Simulation summary

| Compound | Space group | System | Method | Remark | Result | observed |
|---|---|---|---|---|---|---|
| tetragonal LaMn$_{2}$Ge$_{2}$ | I4/mmm, no. 139 | neutral Vac$_\text{La}$ center, 25-atom cell | SCAN | - | density of states within about 0.4 eV of the Fermi energy 0.670 states/eV per atom; spin polarisation of the electronic states near the Fermi level -15.51 %; net magnetic moment of the simulation cell (spin only) 34.5 μ_B; maximum spin magnetic moment on a single atom 3.529 μ_B | - |
| wurtzite ZnS(11$\bar{2}$0) | - | 3.8 Å film | DFT (PBEsol) | - | valence band maximum below the vacuum level 6.30 eV | ZnS (phase not stated): ionisation energy = 7.5 eV (photothreshold) |
| tetragonal Ga$_{3}$P$_{2}$As(100) | I$\bar{4}$m2, no. 119 | 5.8 Å film | DFT (PBE) | - | electron affinity χ 4.94 eV | - |
| marcasite-type RuTe$_{2}$(100) | - | 13.4 Å film | PET-OMAD-S (machine-learned potential) | - | specific surface energy 1.49 J m⁻² | - |
| Mg2CdZnO4 | P4mm | (110) surface, 8.9 Å film | DFT (PBE) | - | valence band maximum below the vacuum level 4.89 eV | - |
| CsTlP2S6 | Imm2 | (100) surface, 10.6 Å film | DFT (PBE) | - | valence band maximum below the vacuum level 5.53 eV | - |
| monoclinic GeSi$_{2}$N$_{4}$ | Pm, no. 6 | S$_\text{N}$ center (site 6 of 8), 1 in 16 | HSE06 hybrid DFT | - | calculated width of the largest electronic gap close to E$_{F}$ 1.653 eV; calculated highest occupied to lowest unoccupied eigenvalue gap 1.114 eV; net magnetic moment of the simulation cell (spin only) 0.998 μ_B; maximum spin magnetic moment on a single atom 0.235 μ_B | - |
| PtSn4-type IrSn$_{4}$(110) | - | 8.4 Å film | WC | - | work function Φ 4.23 eV | - |
| cubic In$_{4}$Sb$_{3}$As | P$\bar{4}$3m, no. 215 | - | PET-OMat-S (machine-learned potential) | - | formation enthalpy -0.13 eV atom⁻¹ | - |
| LaCoAl4 | Pmma | (001) surface, 20.8 Å film | DFT (PBE) | - | work function Φ 3.13 eV | - |
| TaSe$_{2}$ | - | neutral Vac$_\text{Ta}$ center in a sheet, 36-atom cell, Se-rich | DFT (PBE) | doubtful | formation energy E$_{f}$ 0.40 eV | - |
| LaYO$_{3}$ | - | slab model of the (010) surface, about 8 Å thick (on the ordered crystal's own axes), with Lu for the outermost La | r2SCAN meta-GGA | - | valence band maximum below the vacuum level 4.76 eV | - |
| hexagonal HfSe | P$\bar{6}$m2, no. 187 | - | r2SCAN meta-GGA | - | formation enthalpy -1.34 eV atom⁻¹ | - |
| orthorhombic Hf$_{3}$ZrO$_{8}$ | Pmm2, no. 25 | neutral Cu$_\text{i}$ center, 24-atom cell | PBEsol+U | doubtful: the moment doesn't fit the electron count, so bands are partly filled on this k-mesh | net magnetic moment of the simulation cell (spin only) 0.618 μ_B; maximum spin magnetic moment on a single atom 0.180 μ_B | - |
| monoclinic Hf$_{2}$GeSiO$_{8}$ | C2, no. 5 | In$_\text{Hf}$ center (site 2 of 2), 1 in 4 | DFT (PBE) | - | lattice parameter along the a axis 6.833 Å; length of lattice vector b 10.76 Å; unit cell dimension c 4.829 Å; doped-site bond distance d$_{avg}$, averaged over the 8 nearest neighbours 2.296 Å; ΔV/V (per-atom volumes) 1.841 % | - |
| trigonal MnSiSb$_{2}$(11$\bar{2}$0) | P3m1, no. 156 | 5.9 Å film | DFT-LDA | - | specific surface energy 0.26 J m⁻² | - |
| Fe4Pt5Ni7 | Cmm2 | - | AM05 | doubtful: it includes the strain energy of another functional's geometry | formation enthalpy -0.14 eV atom⁻¹ | - |
| PbO | - | freestanding sheet | HSE06@PBE | - | electron affinity χ 1.85 eV | - |
| orthorhombic BaSrTiSnO$_{6}$ | Pmmm, no. 47 | - | DFT (PBEsol) | - | formation enthalpy -2.77 eV atom⁻¹ | - |
| ZrTiN2 | P4/mmm | - | vdW-DF | - | density of states within about 0.2 eV of the Fermi energy 0.398 states/eV per atom; average band velocity magnitude at E$_{F}$ 7.515 10⁵ m/s | - |
| rhombohedral In$_{2}$NAs | R3m, no. 160 | Cd$_\text{In}$ center (3-fold site), under -2% of biaxial strain in the (0001) plane (on the ordered crystal's own axes), 7.14% Cd | PW91 | - | density of states within about 0.4 eV of the Fermi energy 0.187 states/eV per atom | - |
| Na4CaCS | P-6m2 | - | LAK | - | density of states within about 0.4 eV of the Fermi energy 0.093 states/eV per atom | - |
| orthorhombic Pt$_{5}$Ga$_{3}$ | Cmmm, no. 65 | - | vdW-DF-cx | - | density of states within about 0.4 eV of the Fermi energy 0.309 states/eV per atom | - |
| Ni3S4 | I41/amd | Mg substituting for Ni (4-fold site), 1 in 12 | SevenNet-0 (machine-learned potential) | - | ΔE$_{sub}$ -0.53 eV | - |